Simulation summary

cubic vacancy-ordered double perovskite rubidium hexaiodotellurate(IV)
functional: DFT-PBE
net magnetic moment: 0.00 μB/atom

Re5W2B4 (space group R-3m)
functional: DFT-PBE
volume: 12.2 Å³/atom

Sr2TlSbO6 (space group P21/c)
functional: DFT (r2SCAN)
net magnetic moment: 0.00 μB/atom

Sn4AuRb5 (space group I-4)
functional: DFT (r2SCAN)
net magnetic moment: 0.00 μB/atom

FeK2F5 (space group C2/m)
functional: DFT (r2SCAN)
largest atomic moment: 3.96 μB
magnetisation: 0.00 T
lead of parallel spins over the best other order: -51 meV per magnetic atom
experimental value: FeK2F5 (Pna21): ordered moment 3 μB (for Fe, extrapolated to 0 K)

NiBa3O4 (space group R3c)
functional: r²SCAN+U
volume: 18.5 Å³/atom

U5O13 (space group Pmmm)
functional: r²SCAN+U
bulk modulus: 158 GPa

Sn4Ga3Pt3 (space group Im-3m)
functional: DFT (r2SCAN)
net magnetic moment: 0.00 μB/atom